First-principles data

Crystal  System  Theory  Remark  Infrared intensity I$_{⊥}$ (per cell, field perpendicular to the surface plane) [km/mol]
α-cristobalite SiO2(101) with 4.9 single silanols per nm²  band of the bend of CH bonded to two C and Ru (the lower in wavenumber of 2 such; one mode per cell) at the reacting site after the step O-H* + Ru(EtCp)(dmpd) → O-Ru(dmpd)* + EtCpH (dmpd = 2,4-dimethylpentadienyl), 1.6 nm² cell  PBEsol  not checked against measurements; the product may have lower forms  3.4